compound & space group & case & method & computed E_gap [eV] & experimental value \\
\hline
V3Zn2N & P4132 & (001) surface, 8.1 Å film & HSE06 & 0.00 & - \\
BeZnS2(110) slab & I-42d, #122 & 7.2 Å film & HSE06 & 4.33 & - \\
ZrBi(001) slab & P4/nmm, #129 & 12.5 Å film & r2SCAN & 0.00 & - \\
Rb2TeCl2Br4 & I4/m & (101) surface, 6.1 Å film & HSEsol+SOC & 2.88 & - \\
Pb4SnSSe4 & I4/m, #87 & - & HSE06 & 0.54 & - \\
Y5SiSe5(010) slab & C2/m, #12 & 8.5 Å film & HSE06 & 0.00 & - \\
NbV5 & P-3m1, #164 & - & r2SCAN & 0.00 & - \\
BaTiO3 & C2/c & (001) surface, 11.9 Å film & r²SCAN+D3(BJ)-ATM & 4.40 & bulk BaTiO3 (P4mm): band gap = 3.1 eV (bulk) \\